First-principles data

Si, Ir_Si, zero net charge, N↑ − N↓ = 1 by HSE06 (remark: rough, as its electronic state depends on the k-points) => shortest Ir–Si distance around Ir (×4) 2.32 angstrom, Ir–Si bond-stretching stiffness for each of the 4 Si atoms closest to Ir 10.6 eV/Å²